Computed values

oxygen vacancy (V_O) close to the interface between amorphous Al2O3 and amorphous SiO2 (5.2 Å deep in the a-Al2O3 layer measured from interface 1, bonded to 4 Al) was studied in TASK (remark: one site in one model; a nearby site is lower; a lower state of another sort isn't counted; includes a wider rearrangement of the stack; a lower structure may be missing; the same calculation in HSE06 missed its lab check), where its Fermi level above the amorphous Al2O3 VBM at which charge states +2 and 0 have equal formation energy equals 3.88 eV.